Simulation summary

Within DFT (r2SCAN), heavily titanium-doped SnO2 (P42/mnm) with 3.12% tin-site substitution (8.6×10²⁰ cm⁻³) (periodic array of neutral dopants, at the undoped r2SCAN lattice, site symmetry mmm) (remark: not checked against measurements) is found to have an interatomic distance from Ti averaged over its first nearest neighbors (1NN) of 1.990 Å, a length of the shortest bond to titanium of 1.984 Å, a largest first-shell Ti–neighbor separation of 2.002 Å, a deviation of the titanium position from the ideal site of 0.00 Å and a mean radius R1 of the replaced atom's first coordination shell in the dopant-free host of 2.064 Å.